Simulation summary

## monoclinic platinum diphosphide [C2/c, #15]
SevenNet-l3i5 (machine-learned potential) results
lowest zone-center optical phonon frequency (negative if imaginary): 83.60 1/cm

## cubic VZn3 [Pm-3m, #221], (001) biaxial strain, ε = -4.5%
r2SCAN results
lowest zone-center optical phonon frequency (negative if imaginary): 159.5 1/cm

## A7 antimony, under biaxial strain of +2% in the (0001) plane, other dimensions fixed
PBEsol results
lowest zone-center optical phonon frequency (negative if imaginary): 84.24 1/cm

## Mg2HgZnSe4 [P4mm]
vdW-DF-cx results
remark: doubtful: it relaxed to a cell whose proportions differ from the given one's by over 8%
lowest zone-center optical phonon frequency (negative if imaginary): -79.80 1/cm

## rutile tin dioxide [P4_2/mnm, #136], +0.75% uniaxial strain parallel to [100]
rigid-ion Morse (force field) results
lowest zone-center optical phonon frequency (negative if imaginary): 171.7 1/cm

## cubic sodium arsenide [Fm-3m, #225], uniaxial ε_[110] = -1.5%, ε_⊥ = 0
SevenNet-0+D3(BJ) (machine-learned potential) results
lowest zone-center optical phonon frequency (negative if imaginary): 89.45 1/cm

## YIn2N3 [Immm]
PET-OMAD-S (machine-learned potential) results
lowest zone-center optical phonon frequency (negative if imaginary): 124.5 1/cm

## tetragonal CdZn5Sb4 [P-42m, #111]
PET-OMat-S (machine-learned potential) results
lowest zone-center optical phonon frequency (negative if imaginary): -41.97 1/cm

## hexagonal FePt2Ni [P-6m2, #187]
SevenNet-l3i5 (machine-learned potential) results
lowest zone-center optical phonon frequency (negative if imaginary): 54.19 1/cm

## Au2ZnSnS4 [I-4]
SevenNet-0 (machine-learned potential) results
lowest zone-center optical phonon frequency (negative if imaginary): -48.06 1/cm

## monoclinic Fe7Ni [C2/m, #12]
PET-OMat-S (machine-learned potential) results
lowest zone-center optical phonon frequency (negative if imaginary): 89.58 1/cm

## orthorhombic YSc2N3 [Immm, #71], P = 6 GPa
PET-OMAD-S (machine-learned potential) results
lowest zone-center optical phonon frequency (negative if imaginary): 202.9 1/cm